Computed values

hybrid DFT (HSE06) gives Yb2Sn2O7 [Fd-3m] a theoretical energy band gap of 4.08 eV. hybrid DFT (HSE06) predicts that CdIn2F4 [I4/mmm] has a theoretical energy band gap of 1.16 eV. hybrid DFT (HSE06) gives C19H17Cl2PPd [P-1] a theoretical energy band gap of 3.46 eV. DFT (r2SCAN) predicts that La3Co4Sn4 [C2/m] has a theoretical energy band gap of 0.00 eV. hybrid DFT (HSE06) gives BaPb3Ti4O12 [Pmm2] a theoretical energy band gap of 3.13 eV. r²SCAN+rVV10 gives HfNbSe4 [P2/m] a theoretical energy band gap of 0.00 eV. r²SCAN+rVV10 gives Ba2ScInSe5 [Cmc21] a theoretical energy band gap of 1.74 eV. DFT (r2SCAN) predicts that BaPt4Ga6 [P-6m2] has a theoretical energy band gap of 0.00 eV. hybrid DFT (HSE06) gives K4OIBr [I4mm] a theoretical energy band gap of 2.37 eV. hybrid DFT (HSE06) predicts that PaNpO6 [I4/mmm] has a theoretical energy band gap of 2.69 eV. hybrid DFT (HSE06) predicts that CaTa4Se8 [R-3m] has a theoretical energy band gap of 0.00 eV. hybrid DFT (HSE06) gives CaCdPb [P-62m] a theoretical energy band gap of 0.00 eV. r²SCAN+rVV10 predicts that CsAuI2Br2 [P2_1/c] has a theoretical energy band gap of 1.12 eV. hybrid DFT (HSE06) gives CaCF [C2/m] a theoretical energy band gap of 4.47 eV. r²SCAN+U gives Rb3PuF6 [C2] a theoretical energy band gap of 2.12 eV. hybrid DFT (HSE06) gives RbKPtP2 [Cmcm] a theoretical energy band gap of 1.24 eV. hybrid DFT (HSE06) predicts that K3GdNb2O8 [P-3m1] has a theoretical energy band gap of 5.85 eV. hybrid DFT (HSE06) gives CoGaIO6 [P-31c] a theoretical energy band gap of 3.05 eV. hybrid DFT (HSE06) gives CsCuUTe3 [Cmcm] a theoretical energy band gap of 1.60 eV. DFT (r2SCAN) gives ZrNb2Mo2 [Cmcm] a theoretical energy band gap of 0.00 eV. hybrid DFT (HSE06) predicts that C18H14F4I2N2S2 [P-1] has a theoretical energy band gap of 4.42 eV. hybrid DFT (HSE06) gives Sr8Ru3N8 [C2/m] a theoretical energy band gap of 0.13 eV. hybrid DFT (HSE06) predicts that Ra2ZnF6 [I4/mmm] has a theoretical energy band gap of 7.07 eV. hybrid DFT (HSE06) gives aluminium tantalate (AlTaO4) [I4_1md] a theoretical energy band gap of 4.31 eV. hybrid DFT (HSE06) gives Cs2CoPu3O12 [R-3m] a theoretical energy band gap of 1.23 eV. hybrid DFT (HSE06) gives CsRbYb2Bi2 [P4mm] a theoretical energy band gap of 1.31 eV. hybrid DFT (HSE06) predicts that CuPtPSe2 [Cmc2_1] has a theoretical energy band gap of 0.14 eV. GW (G₀W₀@r²SCAN) gives BiCdS2Br [C2/m] a theoretical energy band gap of 2.72 eV. DFT (r2SCAN) gives Zr5Mn4Pd [P4/mmm] a theoretical energy band gap of 0.00 eV. r²SCAN+rVV10 gives Na4NdSm3Se8 [R-3m] (remark: 4f levels left out) a theoretical energy band gap of 2.08 eV. hybrid DFT (HSE06) gives CaYAuTe2Se [Cmcm] a theoretical energy band gap of 1.33 eV. DFT (r2SCAN) predicts that BaPtZn [Pnma] has a theoretical energy band gap of 0.00 eV.